DFT results

crystal; symmetry; functional; remark; energy of mixing from Sr2HfTiO6 and Pb2HfTiO6 in the I4/m structure [meV/atom]
SrPbHfTiO6; I-4; PBEsol; doubtful: the cell and its end members may not have kept one structure; -0.976